Formula & Symmetry & System & Theory & Remark & Result \\
\hline
pristine Mo(110) & - & tricarbonyl(trimethylenemethane)ruthenium adsorbed on a full inhibitor layer of ethanol (bound by EtOH → C2H5O* + ½ H2; 5.9 per nm²), surface cell area 1.54 nm² & r2SCAN+rVV10 & it binds more strongly between the inhibitors & d$_{min}$(C_molecule–H_inhibitor) 2.76 Å; height of the precursor's Ru relative to the undisturbed layer's topmost non-H atom 3.3 Å; sum of the Bader net atomic charges over the adsorbed molecule -0.02 e \\
amorphous indium-zinc oxide (1:3 In:Zn) & - & Zn atom (bonded to 4 O; 3.50 Å from the defect) at interstitial H (charge +1; as a hydroxyl; nearest metals Zn at 2.3 Å, Zn at 2.4 Å, Zn at 2.4 Å, Zn at 2.6 Å and Zn at 2.6 Å) & LAK on r2SCAN geometries & such values missed their lab check; a learned potential made the glass & ⁶⁷Zn NMR quadrupolar coupling parameter C_Q -19.7 MHz \\
surface reaction SiClF(a) → SiCl(a) + F(a) over CoSi$_{2}$(111) & - & - & non-spin-polarized r2SCAN+rVV10//rev-vdW-DF2 in VASP & the same calculation in rev-vdW-DF2 missed its lab check; these minima needn't be the lowest & activation barrier of the forward step, referenced to the local minimum just before the saddle point 1.010 eV; reverse reaction barrier, E$_{b}$,rev, from the minimum reached by downhill relaxation from the TS to the product side 0.232 eV \\
single Li interstitial in amorphous SiO$_{2}$ containing one OH group for every six Si atoms & - & in charge state +1, mean value across supercells & r2SCAN+rVV10 on r2SCAN geometries & not checked against measurements; the glass is a bond-switching model & effective migration barrier over 10 Å, measured from the lowest site 0.79 eV \\
4H-SiC & - & Pd replacing Si, substitutional site 2b, coordination number 4 with C ligands, mean bond length at the site 1.89 Å & r2SCAN with HSE06 band edges & - & zero-phonon energy for hole capture at a centre of charge -1 1.70 eV; d$_{FC}$ (hole capture, initial charge state -1) 0.24 eV; avg. phonon energy (h⁺ capture at q = -1) 81 meV; lower-bound estimate of the Huang–Rhys parameter S for hole trapping in charge state -1 3.0; classical barrier for nonradiative hole capture in charge state -1 2.16 eV; spectral width of the emission at room temperature (h⁺ capture, initial q = -1) 0.35 eV \\
amorphous HfO2 and amorphous SiO2 between TiN(001) electrodes with 1.7 more O per nm² & - & O atom (bonded to 2 Si at 1.66 to 1.68 Å and 1 Ti at 2.41 Å; 2.3 Å into the amorphous SiO2 from the electrode's outer plane) in a stack & DFT (r2SCAN) & one small model of the interface & ground-state QTAIM charge of O -1.68 e; number of extra electrons on the core-ionised atom in bands within approximately 1 eV of the Fermi level 0.00 \\
cubic IrAl & Pm$\bar{3}$m, cubic & (210) surface, outer planes as cut: Al/Ir/Al/Ir at depths of 0.0/0.7/1.3/2.0 Å & optB88-vdW//rev-vdW-DF2 & not checked against measurements & E$_{surf}$ (at mid-range chemical potentials) 1.96 J/m^2 \\
NHNH_ad → 2 NH_ad on Ir(211) & - & - & optB88-vdW//rev-vdW-DF2 & the same calculation in rev-vdW-DF2 missed its lab check & activation energy from the adsorbed reactant 1.10 eV; transition-state energy relative to the gas-phase reactant -1.86 eV \\
methyl-terminated amorphous SiO$_{2}$ with residual OH (2.8 Si-CH$_{3}$ and 1.4 OH per nm²), a model of SiOCH & - & reaction O-H* + Ru(chd)(CO)3 → O-Ru(CO)3(chd·H)* (Ru(chd)(CO)3 = tricarbonyl(1,3-cyclohexadiene)ruthenium) at a full inhibitor layer of acetic acid (bound by AcOH + OH* → C2H3O2* + H2O; 0.7 per nm²), A = 1.45 nm², P = 10 Pa & transition-state theory on HSE06-D3(BJ)//r2SCAN+rVV10 & not checked against measurements; a higher saddle may lie on the way; an unconfirmed saddle; one patch of a glass that a learned potential made; the product can fall back, so it assumes a further step that takes 1 s; the slab may have a lower form; with estimated vibrations & log10(r$_{net}$ / s⁻¹) per site at 150 °C, competing reactions neglected -40.4; log10(r$_{net}$ / s⁻¹) per site at 250 °C, competing reactions neglected -35.7; log10(r$_{net}$ / s⁻¹) per site at 350 °C, competing reactions neglected -32.5 \\
hexagonal Ti & P6$_{3}$/mmc, hexagonal & random distribution of interstitial boron, 12.0 defects per 100 lattice sites & LDA on PBEsol geometries & the lattice partly rebuilt itself on relaxing; a cell changed shape, which a film might not allow & density of states at the Fermi level 1.2 states/(eV atom) \\
gas-phase abstraction reaction of H atoms with ReF$_{6}$ to give ReF$_{5}$ and HF & - & - & transition-state theory with Eckart tunneling on PW6B95-D3(BJ)//ωB97X-D3(BJ) & not checked against measurements; strong spin-orbit coupling is left out & log10 of the high-pressure-limit rate constant (cm³ molecule⁻¹ s⁻¹) at 100 °C -11.9; log10 of the high-pressure-limit rate constant (cm³ molecule⁻¹ s⁻¹) at 200 °C -11.5; log10 of the high-pressure-limit rate constant (cm³ molecule⁻¹ s⁻¹) at 300 °C -11.2; log10 of the high-pressure-limit rate constant (cm³ molecule⁻¹ s⁻¹) at 400 °C -11.0 \\
Sc(Me-amd)Cp2 adsorbed on Al/Sc-terminated Al3Sc(111) & - & Me-amd: N,N'-dimethylacetamidinate & rev-vdW-DF2 & this method missed its lab check on binding energies & ΔG of adsorption at 200 °C and a pressure of 10 Pa, harmonic adsorbate model 0.28 eV; ΔG of adsorption at 300 °C and a pressure of 10 Pa, harmonic adsorbate model 0.59 eV; ΔG of adsorption at 400 °C and a pressure of 10 Pa, harmonic adsorbate model 0.89 eV \\
pair of neutral N and Mg atoms in vacuum & - & most stable electronic state found & scalar-relativistic r2SCAN & - & HOMO energy at 0.7 Å -5.11 eV; HOMO energy at 0.8 Å -5.03 eV; HOMO energy at 0.9 Å -4.99 eV; HOMO energy at 1 Å -4.98 eV; HOMO energy at 1.1 Å -5.12 eV; HOMO energy at 1.2 Å -5.42 eV \\
reaction BaI⁺(g) → Ba(g) + I⁺(g) & - & - & ωB97M-V//ωB97X-D3(BJ) & not checked against measurements; the ion may have a lower form & dissociation energy at 0 K 8.44 eV \\
tetragonal TiAlN$_{2}$ & I4$_{1}$/amd, tetragonal & Au replacing N, atomically ordered alloy & DFT (r2SCAN) & - & Au Bader charge -1.31 e; Au site moment, m(Au) 0.0 Bohr magnetons; defect relaxation volume 19.2 Å^3; closest Au-Al contact 2.30 Å; closest Au-Ti contact 2.35 Å; closest Au-N contact 2.87 Å \\
gaseous AgS⁺ & - & triplet, cation of: silver monosulfide & B2GP-PLYP-D3(BJ)//ωB97X-D3(BJ) & the singlet is spin-contaminated, so the true gap is probably about twice this & singlet–triplet electronic energy gap (E$_{S}$ − E$_{T}$) 0.46 eV \\
monoclinic HfO2 & P21/c & Sn on Hf's site next to interstitial O, charge +1, C1 symmetry, local vibrational mode: the only one, mainly a stretch of O-O & DFT (r2SCAN) & its lab check passed, but had no case like this & ν$_{harm}$ 923 cm^-1; harmonic frequency ω with the defect oxygen atom labeled as ¹⁸O instead of ¹⁶O 901 cm^-1; harmonic wavenumber after ¹⁶O → ¹⁸O isotope substitution at an O site 1.40 Å from the defect O atom 896 cm^-1 \\
aqueous-phase HF attack on a Ge(GeH$_{3}$)F$_{2}$–H cluster representing germanium with cleavage of the Ge–H bond & - & 3 additional explicit water molecules, 1 M etchant, associative mechanism & ωB97M-V/SMD//B3LYP-D4 & this method missed its lab check; ωB97M-V's barriers for Ge and SiGe are far above those from measured etch rates & Gibbs energy of activation at 25 °C taken as the largest increase from the reactants or any preceding minimum 116.8 kJ/mol; log10 k (Eyring, per bond, k in s⁻¹, 25 °C, 1 M etchant) -7.7; base-10 logarithm of the second-order rate constant per bond in L/(mol·s) from the Eyring equation at 25 °C and infinite dilution -7.7 \\
monoclinic InGaZnO$_{4}$ & P2/m, monoclinic & Si replacing Ga next to an O self-interstitial, Ga and Zn ordered in rows, charge 0, spin 1/2, about C1 symmetry, nucleus: O with 1 Si at 1.70 Å and 1 Ga at 1.83 Å, 2.02 Å from the atom with the most spin & hybrid DFT (HSE06) & this charge is never the stable one & l = 1 component of the spin population in the atom's PAW sphere 0.367 electrons \\
CH$_{3}$CH(CH$_{3}$)CH$_{3}$* → CH$_{3}$CH(CH$_{2}$)CH$_{3}$* + H* step on the Al-terminated γ-TiAl(110) slab & - & - & r2SCAN+rVV10//rev-vdW-DF2 & the same calculation in rev-vdW-DF2 missed its lab check; the slab's lower magnetic state isn't used & activation energy from the adsorbed reactant 1.58 eV; transition-state energy relative to the gas-phase reactant 1.27 eV \\
tetragonal ZrAl$_{3}$ & I4/mmm, tetragonal & (112) surface, outer planes as cut: Al2/Zr/Al/Al2 at depths of 0.0/0.6/0.7/1.3 Å, axes: 4.0 × 4.0 × 17.3 Å & optB88-vdW//rev-vdW-DF2 & not checked against measurements & E$_{surf}$ (at mid-range chemical potentials) 1.36 J/m^2 \\
Si0.5Ge0.5(100), with OH on each dimer's Si and H on its Ge, on alternate sides of the row & - & reaction OH* + aniline → NHPh* + H2O, surface cell area 1.22 nm² & r2SCAN+rVV10 & not checked against measurements; one random arrangement of the alloy & ΔE$_{rxn}$ (separated reactants → adsorbed products) -0.50 eV; ΔE$_{rxn}$ (separated reactants → separated products) 0.16 eV; ΔE$_{des}$ (gaseous product) 0.66 eV \\
β-Ga2O3 (C2/m) with Mo on 4.17% of the Ga sites (1.6×10²¹ cm⁻³) & - & periodic array of neutral dopants, site beside 6 O, at the undoped r2SCAN lattice, no spin-orbit coupling & DFT (r2SCAN) & not checked against measurements & atom-projected weight of Mo at the conduction band edge E$_{C}$ 1.4 %; conduction-band-edge spin splitting ΔE$_{c}$ (minority − majority) 0.021 eV \\
Σ9 (114)[1-10] symmetric tilt grain boundary in rock-salt MgO & - & - & DFT (r2SCAN) & from thin grains and few k-points, so it can be tenths of an eV off & topmost occupied level with respect to the bulk VBM 0.60 eV; lowest empty level relative to the bulk CBM -1.75 eV \\